DFT results

According to DFT (LDA), WFeAs4 (P21/c) has a formation energy of -0.1 eV atom⁻¹.